Crystal  System  Theory  Remark  Thermochemical threshold at 0 K [eV]
gas-phase ion-pair formation e⁻ + MoCpCl(CO)2 → MoCpCl(CO)⁻ + CO⁺ + e⁻  -  ωB97M-V//ωB97X-D3(BJ)  not checked against measurements; a ground state's spin is unsure  14.12
gas-phase dissociative ionization e⁻ + CH2=NH → CH2⁺ + NH + 2 e⁻  parent molecule: methanimine  ωB97M-V//ωB97X-D3(BJ)  -  17.02
gas-phase electron-impact dissociative ionization CHClI + e⁻ → H⁺ + CClI + 2e⁻  -  PBE0-D3(BJ)//ωB97X-D3(BJ)  not checked against measurements  17.51
gas-phase dissociative ionization e⁻ + Rh(dmae) → Rh + dmae⁺ (rearranged) + 2 e⁻  dmae: 2-dimethylaminoethoxo  r2SCAN-D4//ωB97X-D3(BJ)  not checked against measurements; a ground state's spin is unsure; an atom's spin-orbit lowering may be too small  8.30